Simulation summary

With r2SCAN meta-GGA, we obtain for CsInC4 in P6/mmm a shear elastic modulus of 37 GPa and a Young's modulus of 91 GPa. Calculations on trigonal Ag2 Hg1 Sn1 Te4 in P3m1, no. 156 with r2SCAN+rVV10 yield a shear elastic modulus of 7 GPa and a Young's modulus of 19 GPa. With r2SCAN+rVV10, we obtain for KHTe2O6F2 in P-1 a shear elastic modulus of 14 GPa and a Young's modulus of 36 GPa. Calculations on tetragonal Ba5 Nb16 O25 in I4/mmm, no. 139 with r2SCAN meta-GGA yield a shear elastic modulus of 105 GPa and a Young's modulus of 265 GPa. With r2SCAN meta-GGA, we obtain for cubic Nb24 O25 in Pm-3m, no. 221 a shear elastic modulus of 140 GPa and a Young's modulus of 355 GPa. Calculations on triclinic Cu10 Li12 Te11 in P1, no. 1 with r2SCAN+rVV10 yield a shear elastic modulus of 32 GPa and a Young's modulus of 81 GPa. With r2SCAN+rVV10, we obtain for rhombohedral As1 F12 Li2 Sb1 in R-3, no. 148 a shear elastic modulus of 24 GPa and a Young's modulus of 56 GPa. Calculations on Na2HfMoO6 in P-31c with r2SCAN meta-GGA yield a shear elastic modulus of 13 GPa and a Young's modulus of 36 GPa. With r2SCAN+rVV10, we obtain for tetragonal Cd1 Mn2 Te4 Zn1 in P-42m, no. 111 a shear elastic modulus of 15 GPa and a Young's modulus of 40 GPa. Calculations on Ba4Cu3O6(SeO3) in R3m with r2SCAN+U yield a shear elastic modulus of 40 GPa and a Young's modulus of 105 GPa. With r2SCAN meta-GGA, we obtain for orthorhombic Ge3 Zr2 in Pmmn, no. 59 a shear elastic modulus of 76 GPa and a Young's modulus of 190 GPa. With r2SCAN meta-GGA, we obtain for NaLiAl2Te4 in Pc a shear elastic modulus of 11 GPa and a Young's modulus of 28 GPa. Calculations on orthorhombic Cd2 Cu2 In2 Li1 S8 Tl1 in Pmm2, no. 25 with r2SCAN+rVV10 yield a shear elastic modulus of 20 GPa and a Young's modulus of 53 GPa. Calculations on LaNbO4 in I41/amd with r2SCAN+rVV10 yield a shear elastic modulus of 35 GPa and a Young's modulus of 95 GPa. Calculations on trigonal Ca3 O13 Sr2 V3 in P-3, no. 147 with r2SCAN+U yield a shear elastic modulus of 37 GPa and a Young's modulus of 97 GPa. Calculations on BaSr2La2YTe6 in P-3m1 with r2SCAN+rVV10 yield a shear elastic modulus of 24 GPa and a Young's modulus of 61 GPa.